Calculated properties

Ti2NbMo3N6 in R3, As substituting for N (site 1 of 2), 1 in 24 by r2SCAN meta-GGA -> DOS within ~0.4 eV of E_F 0.347 states/eV per atom